DFT (r2SCAN) predicts that EuAuSi (P-6m2) has a compression modulus of 73 GPa.
DFT (r2SCAN) predicts that VMo2C2 (Cmc21) has a crystal density of 7.96 g/cm3, a decomposition energy ΔEd (compound minus competing phases) of 18 meV per atom, a cohesive energy Ec of 6.54 eV/atom and a N(EF) of 0.48 per eV per atom.
the RPA on formation and cohesion (on PBEsol's orbitals) gives TiCoB (P-62m) (remark: from hcp Ti and ferromagnetic hcp Co) an energy of formation from the elements within the RPA of -0.69 eV/atom.
DFT (r2SCAN) predicts that CeRuRh2B (P4/mmm, No. 123) has a compression modulus of 201 GPa.
hybrid DFT (HSE06) predicts that RbInH2 (C2/m, No. 12) has a calculated electronic band gap of 2.05 eV.
rev-vdW-DF2 gives AsBrCl4 (P-43m) an atomic volume of 34.2 Å³ per atom.
r²SCAN+U predicts that Rb2AgFeF6 (Fm-3m) has an atomic volume of 16.3 Å³ per atom.
DFT (r2SCAN) predicts that Co2F7 (Cm, No. 8) has an atomic volume of 12.9 Å³ per atom.
DFT (PBE) predicts that CaRh2B2 (Fddd, No. 70) has a crystal density of 6.10 g/cm3, a decomposition energy ΔEd (compound minus competing phases) of -22 meV per atom, a cohesive energy Ec of 5.78 eV/atom and a N(EF) of 0.18 per eV per atom.
r²SCAN+rVV10 predicts that Ba2TeCl3 (I4/mmm, No. 139) has a crystal density of 4.09 g/cm3, a decomposition energy ΔEd (compound minus competing phases) of 73 meV per atom, a cohesive energy Ec of 4.37 eV/atom and a N(EF) of 0.10 per eV per atom.
DFT (PBE) gives ZnMnFeF6 (C2/m, No. 12) a decomposition energy ΔEd (compound minus competing phases) of 20 meV per atom.
derived from diffusion Monte Carlo on cohesion (with LDA's fixed nodes, against r²SCAN+rVV10) predicts that HBr phase III has a reduction in cohesive energy by diffusion Monte Carlo of 0.01 eV/atom.
DFT (r2SCAN) predicts that NaRuAsO6 (C2, No. 5) has a maximum on-site magnetic moment of 0.93 μ_B, a magnetization of 0.00 T and a magnetic energy difference ΔE = E_other − EFM (lowest-energy other order) of -11 meV per magnetic atom.
DFT (PBE) gives Co3PdH (Pm-3m) a maximum on-site magnetic moment of 1.54 μ_B, a magnetization of 1.18 T, an unsigned degree of spin polarisation at EF of 66 % and a magnetic energy difference ΔE = E_other − EFM (lowest-energy other order) of 138 meV per magnetic atom.
DFT (PBEsol) gives Ba2CrNpO6 (Fm-3m, No. 225) an atomic volume of 13.8 Å³ per atom.
r²SCAN+U predicts that Mg2Mn2Ta2O9 (P-3c1, No. 165) has a maximum on-site magnetic moment of 4.20 μ_B, a magnetization of 0.00 T and a magnetic energy difference ΔE = E_other − EFM (lowest-energy other order) of -30 meV per magnetic atom.
DFT (r2SCAN) gives Li2FeCl4 (Cmmm, No. 65) an atomic volume of 19.3 Å³ per atom.
DFT (r2SCAN) predicts that NaCuMn3Se4 (Pmm2, No. 25) has a maximum on-site magnetic moment of 4.17 μ_B, a magnetization of 0.00 T and a magnetic energy difference ΔE = E_other − EFM (lowest-energy other order) of -206 meV per magnetic atom.
DFT (r2SCAN) predicts that MnFeB2 (Pmc21, No. 26) has a formation energy per atom of -0.37 eV/atom.
r²SCAN+rVV10 gives SrAl2S4 (I-4, No. 82) a calculated electronic band gap of 4.46 eV.
PBEsol+DMFT at 600 K with a fixed double counting gives Ti3VNi4Sn4 (P-43m, No. 215) (double counting: fixed, kelvin: 600) a magnetic-ion character at the poorer band edge in DMFT, set to 0 if gapless or if a wide band determines the gap of 0.0 %.
DFT (r2SCAN) gives Y2RhSi2 (C2/m, No. 12) a net magnetic moment μ of 0.12 μB/atom.
DFT (r2SCAN) gives ZrBe2 (Fd-3m) a compression modulus of 108 GPa.
hybrid DFT (HSE06) predicts that Na2CaBiH (P4/mmm, No. 123) has an atomic volume of 22.6 Å³ per atom.